Crystal & System & Functional & Remark & ⁶⁷Zn C_Q [MHz] \\
\hline
low-density a-InGaZnO4 (ρ = 5.24 g/cm³) & Zn atom (bonded to 4 O at 1.94 to 2.04 Å), no defects, quench #7 & r²SCAN with semicore states & such values missed their lab check; a learned potential made the glass & -8.9 \\